Relaxed structures from a DFT study of the aqueous cleavage of the Si-Si bond of SiF3-SiH2OH (a cluster model of silicon) by HF2⁻; 3 further explicit waters

They can include metastable forms and fragments. Learned potentials proposed many of the starting structures.

The reactants' complex (5 F, 10 H, 4 O and 2 Si atoms, charge -1, singlet), relaxed in B3LYP-D4 in a continuum of water:
21
pbc="F F F"
O 0.411 2.88 0.281
Si -0.605 1.577 0.128
Si -0.408 0.158 1.963
F -1.732 0.205 2.896
F -0.13 -1.416 1.784
F 0.712 0.63 3.032
F 2.97 2.043 0.202
F 1.966 0.018 0.535
O -2.344 -0.682 0.185
O -1.147 -2.158 -1.772
O 1.509 -1.897 -1.226
H 1.38 2.708 0.245
H -1.963 2.165 0.145
H -0.35 0.851 -1.134
H 2.538 1.051 0.358
H -3.118 -0.23 -0.181
H -0.175 -2.04 -1.612
H -1.966 -1.207 -0.566
H -1.303 -1.785 -2.652
H 1.703 -1.155 -0.601
H 2.051 -1.718 -2.009

The products' complex (5 F, 10 H, 4 O and 2 Si atoms, charge -1, singlet), relaxed in B3LYP-D4 in a continuum of water:
21
pbc="F F F"
O 2.167 0.514 0.014
Si 1.654 2.058 -0.318
Si -0.904 -0.889 1.674
F -1.122 -2.544 1.92
F -0.623 0.746 1.313
F -2.568 -0.636 1.605
F -0.825 -0.592 3.327
F 0.793 -1.155 1.574
O -2.214 0.593 -1.668
O -0.988 -1.229 -0.178
O 1.219 -1.547 -1.627
H 1.664 -0.006 0.685
H 2.741 2.657 -1.129
H 0.405 2.073 -1.117
H -3.062 0.873 -1.289
H 1.755 -0.842 -1.201
H -1.661 1.391 -1.649
H -0.134 -1.416 -0.67
H -1.472 -0.534 -0.713
H 1.466 2.851 0.92
H 1.712 -2.367 -1.473

An intermediate (5 F, 10 H, 4 O and 2 Si atoms, charge -1, singlet), relaxed in B3LYP-D4 in a continuum of water:
21
pbc="F F F"
O -0.515 1.122 -1.058
Si -1.691 -0.027 -1.338
Si -1.475 -2.051 -0.178
F -0.84 -3.426 -0.817
F -2.007 -2.274 1.361
F -3.023 -2.477 -0.792
F 3.19 0.597 0.962
F 0.102 -1.657 0.444
O 2.064 0.548 -1.536
O 1.145 0.167 2.112
O -0.444 2.226 1.442
H -0.498 1.936 0.497
H -1.772 -0.321 -2.799
H -2.963 0.634 -0.949
H 2.537 0.538 -0.675
H 2.176 -0.346 -1.894
H 0.436 0.882 -1.238
H 2.3 0.412 1.493
H 0.715 -0.541 1.58
H -0.005 3.089 1.421
H 0.569 0.969 1.962

An intermediate (5 F, 10 H, 4 O and 2 Si atoms, charge -1, singlet), relaxed in B3LYP-D4 in a continuum of water:
21
pbc="F F F"
O 1.768 -0.957 -0.472
Si 1.715 0.718 -0.887
Si 0.288 2.012 0.534
F 1.643 2.727 1.319
F 0.245 0.768 1.773
F 0.294 3.24 -0.677
F -0.757 2.958 1.491
F -1.143 1.288 -0.199
O -0.436 -2.247 -0.248
O -1.842 -0.738 -1.765
O -1.241 -1.393 2.016
H 0.474 -1.779 -0.337
H 1.331 0.735 -2.34
H 3.159 1.127 -0.907
H -1.053 -1.741 -0.896
H -2.801 -0.87 -1.704
H -0.775 -1.998 0.695
H -1.652 0.083 -1.249
H 2.427 -1.496 -0.938
H -0.725 -0.549 2.003
H -0.921 -1.886 2.787

An intermediate (5 F, 10 H, 4 O and 2 Si atoms, charge -1, singlet), relaxed in B3LYP-D4 in a continuum of water:
21
pbc="F F F"
O 0.254 -1.431 -0.778
Si 1.182 0.039 -1.189
Si -0.014 2.05 -0.621
F 0.644 2.831 -1.999
F 1.291 2.582 0.357
F -1.379 1.495 -1.582
F -0.898 3.443 -0.227
F -0.722 1.236 0.761
O 0.616 -2.352 1.53
O -2.232 -0.998 -1.205
O 0.438 -0.016 2.823
H 0.413 -1.846 0.174
H 1.482 -0.221 -2.631
H 2.448 -0.286 -0.467
H 1.511 -2.713 1.635
H -2.113 -0.036 -1.392
H 0.58 -1.535 2.104
H -2.564 -1.387 -2.029
H -0.758 -1.363 -0.942
H -0.184 0 3.566
H 0.006 0.509 2.11

An intermediate (5 F, 10 H, 4 O and 2 Si atoms, charge -1, singlet), relaxed in B3LYP-D4 in a continuum of water:
21
pbc="F F F"
O 0.775 -1.583 -0.58
Si 2.214 -0.636 -1.316
Si -0.937 1.603 1.382
F -2.105 0.609 0.822
F -1.136 2.589 0.032
F -0.723 0.57 2.705
F -1.377 2.811 2.37
F 0.629 1.41 1.002
O 0.601 -1.789 2.016
O -1.496 -0.802 -1.614
O -0.196 1.489 -2.462
H 0.705 -1.679 0.426
H 3.01 -1.881 -1.694
H 2.911 -0.429 0.018
H 0.119 -1.008 2.358
H -2.017 -0.485 -0.856
H 0.069 -2.554 2.284
H -1.164 0.03 -2.036
H -0.134 -1.318 -0.943
H -0.413 2.004 -1.662
H 0.667 1.049 -2.252

An intermediate (5 F, 10 H, 4 O and 2 Si atoms, charge -1, singlet), relaxed in B3LYP-D4 in a continuum of water:
21
pbc="F F F"
O -1.303 -1.208 -0.859
Si 0.135 -2.213 -1.524
Si 0.229 1.46 1.182
F 0.801 -0.11 1.047
F -1.116 0.976 2.093
F -0.669 1.231 -0.283
F -0.231 3.075 1.165
F 1.166 1.719 2.551
O 2.303 0.326 -1.813
O -2.19 -1.52 1.556
O 1.703 1.951 0.105
H -1.064 -0.25 -0.73
H -0.75 -3.175 -2.303
H 0.268 -3.096 -0.293
H 1.697 -0.473 -1.835
H -1.716 -1.467 0.032
H 2.191 0.745 -2.682
H -3.155 -1.498 1.653
H -1.878 -0.642 1.864
H 1.926 1.318 -0.668
H 1.652 2.851 -0.258
